{"compound": "HfTaGaC", "space_group": "P-3m1", "system": "+1% biaxial strain in the (11-20) plane, other dimensions held", "method": "r2SCAN", "⟨dNN⟩ [Å]": 2.382, "shortest center-to-vertex distance in the Hf coordination polyhedron [Å]": 2.246, "d_max from Hf to its first coordination shell [Å]": 2.255}
{"compound": "orthorhombic Al3Ru", "space_group": "Pmmn", "system": "using the AgAl3 cell parameters", "method": "r2SCAN", "⟨dNN⟩ [Å]": 2.608, "mean bond length between the Ru site and its 12 nearest neighbours [Å]": 2.775}
{"compound": "tetragonal Fe8Mo", "space_group": "I4/mmm", "system": "using the MoCr8 cell parameters", "method": "r2SCAN", "remark": "doubtful", "⟨dNN⟩ [Å]": 2.453, "mean bond length between the Fe site and its 14 nearest neighbours [Å]": 2.650}
{"compound": "tetragonal InZn2PN4", "space_group": "I-4", "system": "using the Zn2GaPN4 cell parameters", "method": "r2SCAN", "⟨dNN⟩ [Å]": 1.773, "mean bond length between the In site and its 4 nearest neighbours [Å]": 2.069}